DFT results

MoTiTe₄ in Pmn2₁, atomically thin sheet, 2-layer-thick film by r2SCAN+rVV10 → density of states within about 0.2 eV of the Fermi level 0.600 states/eV per atom